compound, symmetry, system, theory, remark, result, observed
rock-salt silver(I) bromide, -, -, r2SCAN, -, lattice parameter a 5.783 Å, a = 5.774 Å (fcc)
HfZrC2, "R-3m, no. 166", (0001) biaxial strain ε = +1% (a {111} plane of the underlying cubic structure), AM05, -, average DOS within approximately ±0.4 eV of the Fermi level 0.160 states/eV per atom, -
Mg8S7Se, P3m1, "neutral Mg vacancy (site 4 of 8), 48-atom cell, from the pure elements", AM05, doubtful: it includes the strain energy of another functional's geometry, formation enthalpy 6.08 eV, -
WMo2Ni2, "C2/m, no. 12", -, PBE, -, calculated VBM–CBM gap 0.00 eV, -
Mg2Cd2SeTe3, Pmmm, "neutral Cd-on-Mg antisite, 32-atom cell", AM05, -, average DOS within approximately ±0.4 eV of the Fermi level 0.176 states/eV per atom, -
lacunar spinel Mo4GaS8, "F-43m, no. 216", "manganese substitutional on molybdenum (Mn(Mo)), 1 out of 8", PBE, -, lattice parameter a 9.762 Å; ⟨d⟩ from the doped site to its 9 NNs 2.517 Å; ΔV_atom/V_atom -1.572 %, -
Mg3ZnO4(11-20) surface, "P3m1, no. 156", slab thickness = 4.9 Å, WC, -, E_vac − E_CBM 2.79 eV, -
yttrium orthoniobate (YNbO4), "P21, no. 4", -, MACE-MPA-0 (machine-learned potential), -, K_0 129 GPa, -
TiSnSe4, P2/m, "sheet, 2 layers", PBE+D3(BJ), -, electron work function 5.68 eV, -
Pt7PdGeSi7, Pm, "neutral Pt vacancy (site 5 of 7), 32-atom cell, from the pure elements", PET-OMAD-S (machine-learned potential), -, formation enthalpy 1.87 eV, -
In3Al2BN6, "P31m, no. 157", -, PET-OMAD-S (machine-learned potential), -, Debye temperature derived from elastic moduli 534.9 K, -
Si5Ge3, "P-43m, no. 215", -, GFN1-xTB (tight binding), -, average volume per atom 22.8 Å^3/atom, -